Calculated properties

At the r2SCAN level, Zr3Rh2Au (space group P4/mmm, No. 123) shows a (ρλ)_max (worst transport axis) of 25.7 ×10⁻¹⁶ Ω m².
At the r2SCAN level, Hf3Co8Au (space group P3m1, No. 156) shows a (ρλ)_max (worst transport axis) of 16.1 ×10⁻¹⁶ Ω m² and a transport spin polarisation of 41 %.
At the r2SCAN level, PdRu2O6 (space group P321, No. 150) shows a (ρλ)_max (worst transport axis) of 116 ×10⁻¹⁶ Ω m² and a transport spin polarisation of 75 %.
According to r2SCAN, Co3NiGa4 (space group P4/mmm, No. 123) has a (ρλ)_max (worst transport axis) of 15.3 ×10⁻¹⁶ Ω m².
According to r2SCAN, WPt5Zn4 (space group P4/mmm, No. 123) has a (ρλ)_max (worst transport axis) of 18.1 ×10⁻¹⁶ Ω m².
At the r2SCAN level, YCoZn (space group C2/m, No. 12) shows a (ρλ)_max (worst transport axis) of 23.7 ×10⁻¹⁶ Ω m² and a transport spin polarisation of 54 %.
At the r2SCAN level, ZnAl5 (space group P4/mmm, No. 123) shows a (ρλ)_max (worst transport axis) of 7.27 ×10⁻¹⁶ Ω m².
According to r2SCAN, LuFeC2 (space group Amm2, No. 38) has a (ρλ)_max (worst transport axis) of 26.4 ×10⁻¹⁶ Ω m² and a transport spin polarisation of 4 %.
According to r2SCAN, Y2Sc4Ni3C3 (space group C2/c, No. 15) has a (ρλ)_max (worst transport axis) of 116 ×10⁻¹⁶ Ω m².
At the r2SCAN level, Hf3Rh5 (space group Cmmm, No. 65) shows a (ρλ)_max (worst transport axis) of 20.4 ×10⁻¹⁶ Ω m².
According to r2SCAN, Ba2GaSi3 (space group Fmmm) has a (ρλ)_max (worst transport axis) of 50.2 ×10⁻¹⁶ Ω m².
At the r2SCAN level, RhPtBi2 (space group Pm, No. 6) shows a (ρλ)_max (worst transport axis) of 15.6 ×10⁻¹⁶ Ω m².
According to r2SCAN, Rh3Cu5 (space group R-3m, No. 166) has a (ρλ)_max (worst transport axis) of 8.24 ×10⁻¹⁶ Ω m² and a transport spin polarisation of 2 %.
According to r2SCAN, Li7In2 (space group P-3m1, No. 164) has a (ρλ)_max (worst transport axis) of 14.1 ×10⁻¹⁶ Ω m².
According to r2SCAN, CoPd6Au (space group P4/mmm) has a (ρλ)_max (worst transport axis) of 10.5 ×10⁻¹⁶ Ω m² and a transport spin polarisation of 29 %.
At the r2SCAN level, BaMg4Ga2 (space group Cmmm) shows a (ρλ)_max (worst transport axis) of 16.2 ×10⁻¹⁶ Ω m².
According to r2SCAN, CsMn2P2 (space group I4/mmm, No. 139) has a (ρλ)_max (worst transport axis) of 211 ×10⁻¹⁶ Ω m².
According to r2SCAN, Ca5Au12Al2 (space group C2/m, No. 12) has a (ρλ)_max (worst transport axis) of 44.9 ×10⁻¹⁶ Ω m².
At the r2SCAN level, Sr2AgGa4Al3 (space group P-4m2) shows a (ρλ)_max (worst transport axis) of 29.6 ×10⁻¹⁶ Ω m².
At the r2SCAN level, La3Ir2Pt2Ge4 (space group Immm) shows a (ρλ)_max (worst transport axis) of 36.0 ×10⁻¹⁶ Ω m².
At the r2SCAN level, MnPd5S (space group P4/mmm, No. 123) shows a (ρλ)_max (worst transport axis) of 23.0 ×10⁻¹⁶ Ω m².
According to r2SCAN, Sr4InBi (space group Pmmn, No. 59) has a (ρλ)_max (worst transport axis) of 263 ×10⁻¹⁶ Ω m².
At the r2SCAN level, CoNi5Pt6 (space group Cmmm, No. 65) shows a (ρλ)_max (worst transport axis) of 7.21 ×10⁻¹⁶ Ω m² and a transport spin polarisation of 28 %.
At the r²SCAN+U level, NiIr2F9 (space group P321, No. 150) shows a (ρλ)_max (worst transport axis) of 353 ×10⁻¹⁶ Ω m² and a transport spin polarisation of 100 %.
According to r2SCAN, Mg4IrPt3 (space group P4/mmm, No. 123) has a (ρλ)_max (worst transport axis) of 18.9 ×10⁻¹⁶ Ω m².
At the r²SCAN+rVV10 level, NiRh3Se8 (space group C2/m, No. 12) shows a (ρλ)_max (worst transport axis) of 24.4 ×10⁻¹⁶ Ω m².
At the r2SCAN level, Ti3TaPd2 (space group P4/mmm, No. 123) shows a (ρλ)_max (worst transport axis) of 31.8 ×10⁻¹⁶ Ω m².
According to r2SCAN, SrCuAgSn2 (space group I-4m2, No. 119) has a (ρλ)_max (worst transport axis) of 17.8 ×10⁻¹⁶ Ω m².
According to r2SCAN, Mg3ZrPt4 (space group P4/mmm) has a (ρλ)_max (worst transport axis) of 15.7 ×10⁻¹⁶ Ω m².
According to r2SCAN, CoNi6Zn3 (space group P21/m, No. 11) has a (ρλ)_max (worst transport axis) of 14.1 ×10⁻¹⁶ Ω m² and a transport spin polarisation of 80 %.
At the r2SCAN level, Ni2ZnSi2 (space group P-3m1, No. 164) shows a (ρλ)_max (worst transport axis) of 14.4 ×10⁻¹⁶ Ω m².
At the r2SCAN level, Mg3PtAg2 (space group P4/mmm, No. 123) shows a (ρλ)_max (worst transport axis) of 12.8 ×10⁻¹⁶ Ω m².